DFT results

1. gas-phase dissociation AlCl(NEt2) → Al(NEt2) + Cl: ωB97M-V//ωB97X-D3(BJ) (remark: not checked against measurements) ΔE_diss(0 K) 3.21 eV
2. gas-phase dissociation ZrCl3(NHtBu) → ZrCl2(NHtBu) + Cl: ωB97M-V//ωB97X-D3(BJ) (remark: not checked against measurements) ΔE_diss(0 K) 5.01 eV
3. splitting of a free InCl2 molecule into neutral InCl and Cl fragments: r2SCAN-D4//ωB97X-D3(BJ) (remark: not checked against measurements) ΔE_diss(0 K) 2.05 eV
4. splitting of a free RuCl3 molecule into neutral RuCl2 and Cl fragments: CCSD(T)//ωB97X-D3(BJ) (remark: not checked against measurements) ΔE_diss(0 K) 2.33 eV